According to DFT-PBE, NiAg2Hg in C2/m, #12 (+0.8% biaxial strain in the (100) plane) has a d_max from Hg to its first coordination shell of 3.008 Å and a relative change in the (100) interplanar spacing of -1.015 %. According to DFT-PBEsol, Cd3HgS2Se2 in Pmm2 (+0.75% biaxial strain in the (100) plane) has a d_max from Hg to its first coordination shell of 2.655 Å and a relative change in the (100) interplanar spacing of -0.761 %. At the DFT-PBE level, Cd4HgZnS6 in Cm (at 4 GPa) shows a d_max from Hg to its first coordination shell of 2.533 Å and a ΔV/V0 of -6.097 %. According to DFT-PBEsol, Li2HgGeO4 in C2221, #20 has a d_max from Hg to its first coordination shell of 2.292 Å.